bare TiN(100), MoCl5 adsorbed on a full inhibitor layer of isopropanol (bound by iPrOH → C3H7O* + ½ H2; 5.0 per nm²), less one molecule per cell,, 1.78 nm² cell | r2SCAN+rVV10 | shortest distance from the molecule's Cl to the surface's Ti 2.46 Å | height of the precursor's Mo above the undisturbed layer's top heavy atom -0.5 Å | net Bader charge of the adsorbed molecule -1.51 e